Calculated properties

- orthorhombic Hf2CSi(100) surface (Pmn2_1, #31), d_slab = 8.0 Å: r²SCAN+rVV10+SOC (remark: doubtful: it includes the strain energy of another functional's geometry) surface energy γ 2.26 J/m^2
- TaNbN2 (P-6m2), (11-20) surface, 5.9 Å film: MACE-MPA-0 (machine-learned potential) surface energy γ 2.02 J/m^2
- D022 VNi3(100) surface, d_slab = 7.0 Å: MEAM (force field) surface energy γ 2.08 J/m^2
- hexagonal NaCuAs(11-20) surface (P6_3/mmc, #194), d_slab = 4.1 Å: PET-OMat-S (machine-learned potential) surface energy γ 0.63 J/m^2
- orthorhombic TiNiGeV(100) surface (Pmn2_1, #31), d_slab = 6.3 Å: GGA-PBEsol surface energy γ 1.98 J/m^2
- tetragonal Cu2TlTe2(100) surface (I4/mmm, #139), d_slab = 7.8 Å: GGA-PBE (remark: doubtful: it includes the strain energy of another functional's geometry) surface energy γ 0.22 J/m^2
- 2H-CuInO2 (P63/mmc), (11-20) surface, 4.9 Å film: GGA-PBE (remark: doubtful: it includes the strain energy of another functional's geometry) surface energy γ 1.03 J/m^2
- corundum V2O3 (R-3c), (0001) surface, 9.5 Å film: RPBE (remark: doubtful: it includes the strain energy of another functional's geometry) surface energy γ 1.31 J/m^2
- SiHfO4 (P4/nbm), (100) surface, 5.0 Å film: revPBE (remark: doubtful: it includes the strain energy of another functional's geometry) surface energy γ 0.41 J/m^2
- tetragonal Ag3Al(100) surface (I4/mmm, #139), d_slab = 6.0 Å: GGA-PBEsol surface energy γ 1.22 J/m^2
- monoclinic NiZnS4(010) surface (P2_1/c, #14), d_slab = 11.4 Å: DFT-LDA surface energy γ 0.56 J/m^2
- AlN (F-43m), (110) surface, 7.7 Å film: GGA-PBEsol surface energy γ 2.43 J/m^2
- ε-iron monosilicide(001) surface (P2_13, #198), d_slab = 11.0 Å: optB86b-vdW (remark: doubtful: it includes the strain energy of another functional's geometry) surface energy γ 2.75 J/m^2
- Ge2N2O (Cmc21), (010) surface, 8.8 Å film: GGA-PBE surface energy γ 1.44 J/m^2
- rock-salt lithium hydride(110) surface, d_slab = 14.1 Å: DFT-LDA (remark: doubtful: it includes the strain energy of another functional's geometry) surface energy γ 0.88 J/m^2
- Cd5S4Te (R3m), (11-20) surface, 4.2 Å film: GGA-PBEsol surface energy γ 0.29 J/m^2
- Na2AgSn (P63/mmc), (10-10) surface, 4.2 Å film: PET-OMAD-S (machine-learned potential) surface energy γ 0.54 J/m^2
- NbAs (I41md), (110) surface, 4.9 Å film: PET-MAD-S 1.6+D3(BJ) (machine-learned potential) surface energy γ 2.08 J/m^2
- cubic lithium antimonide(110) surface, d_slab = 6.9 Å: MACE-MPA-0 (machine-learned potential) surface energy γ 0.59 J/m^2
- trigonal MgZn3S4(11-20) surface (P3m1, #156), d_slab = 9.6 Å: PBE+D3(BJ) (remark: doubtful: it includes the strain energy of another functional's geometry) surface energy γ 0.65 J/m^2
- orthorhombic Ta2AsP(010) surface (Imm2, #44), d_slab = 5.0 Å: DFT-LDA surface energy γ 3.06 J/m^2
- tetragonal Li3Cl2I(110) surface (I4/mmm, #139), d_slab = 13.7 Å: PET-OMAD-S (machine-learned potential) surface energy γ 0.03 J/m^2
- monoclinic ZrTiSiGe(010) surface (P2_1/m, #11), d_slab = 7.4 Å: GGA-PBE (remark: doubtful: it includes the strain energy of another functional's geometry) surface energy γ 1.67 J/m^2
- trigonal CoAuAl3(11-20) surface (P3m1, #156), d_slab = 4.1 Å: PET-OMat-S (machine-learned potential) surface energy γ 1.27 J/m^2
- hexagonal AgMg3(0001) surface (P6_3/mmc, #194), d_slab = 12.2 Å: LDA (VWN) (remark: doubtful: it includes the strain energy of another functional's geometry) surface energy γ 0.87 J/m^2
- AgInTe2 (I-42d), (110) surface, 4.6 Å film: r2SCAN meta-GGA (remark: doubtful: it includes the strain energy of another functional's geometry) surface energy γ 0.26 J/m^2
- rhombohedral In5P2AsSb2(11-20) surface (R3m, #160), d_slab = 6.5 Å: MACE-MPA-0 (machine-learned potential) surface energy γ 0.42 J/m^2
- tetragonal strontium titanate(100) surface (I4/mcm, #140), d_slab = 8.3 Å: MACE-MPA-0 (machine-learned potential) surface energy γ 0.96 J/m^2
- α-tantalum hemicarbide(10-10) surface (P-3m1, #164), d_slab = 5.4 Å: GGA-PBE (remark: doubtful: it includes the strain energy of another functional's geometry) surface energy γ 3.63 J/m^2
- cubic K2SiF6 (Fm-3m), (110) surface, 11.4 Å film: r2SCAN meta-GGA surface energy γ 0.23 J/m^2
- orthorhombic Pt2GeSi(010) surface (Pmc2_1, #26), d_slab = 18.1 Å: GGA-PBEsol surface energy γ 1.96 J/m^2
- Li2VMoO4 (C2/m), (010) surface, 5.5 Å film: DFT-LDA (remark: doubtful: it includes the strain energy of another functional's geometry) surface energy γ 1.83 J/m^2